Formula & Symmetry & System & Theory & Remark & Defect formation energy [eV] \\
\hline
SrScAgSSe2 & Cmcm & neutral Se-site vacancy (VSe), 36-atom supercell, referenced to the pure elements & HSE06 & doubtful: it includes the strain energy of another functional's geometry & 2.80 \\
PbCd5S2Se4 & Cm & neutral Cd-site vacancy (VCd) (site 5 of 5), 36-atom supercell, referenced to the pure elements & HSE06 & doubtful: it includes the strain energy of another functional's geometry & 3.09 \\